Calculated properties

Q: What does r²SCAN+rVV10 give for the reaction C8H17S* → C8H16 + SH* at a full inhibitor layer of 1-octanethiol (bound by OctSH → C8H17S* + ½ H2; 6.1 per nm²) on bare (111) face of copper (surface cell area 1.48 nm²)?
A: The length of the H-S bond created by the reaction, measured in the product is 1.36 Å.

Task: estimate the r²SCAN+rVV10 result for the reaction C4H9S* → C4H8 + SH* at a full inhibitor layer of butanethiol (bound by BuSH → C4H9S* + H*; 0.7 per nm²) on amorphous SiO2 dried to 1.4 free OH per nm², with strained Si atoms exposed (surface cell area 1.45 nm²) (remark: one patch of a glass that a learned potential made; the slab has a lower form).
Answer: length of the H-S bond created by the reaction, measured in the product 1.35 Å